First-principles data

Br2NbTe2 in P-1 / r2SCAN+D3(BJ)-ATM / computed lowest direct bandgap: 0.684 eV
ordered Si0.5Ge0.5 in P3m1, pressurized to 4.5 GPa / GW (G₀W₀@PBEsol) / computed lowest direct bandgap: 1.474 eV
GeSi2 in Imma / HSEsol / computed lowest direct bandgap: 1.472 eV
AlAs4GaIn2 in R3m, lattice fixed to that of In2GaAlP4 / HSE06 / computed lowest direct bandgap: 1.326 eV
Cl6PdTl2 in Fm-3m / HSE06 / computed lowest direct bandgap: 2.280 eV / directionally averaged hole effective mass (harmonic mean): 1.507 mₑ / Hill shear modulus: 6.62 GPa / Hill Young's modulus EH: 17.13 GPa / single-crystal elastic constant C11: 21.46 GPa / single-crystal elastic constant C12: 10.15 GPa
Cd2InNaSSe3 in Cm, lattice fixed to that of NaCd2GaSe3S / mTASK / computed lowest direct bandgap: 2.864 eV
ordered AlP0.75Sb0.25 in Amm2, +2% uniaxial deformation along [100], cell otherwise fixed / vdW-DF3-opt2 / computed lowest direct bandgap: 0.708 eV
2H-silicon carbide in P63mc, +2.4% uniaxial deformation along [1-100], cell otherwise fixed / PBEsol / computed lowest direct bandgap: 3.664 eV [expt.: unstrained SiC (cubic, F-43m): smallest direct gap 6.0 eV (300 K)]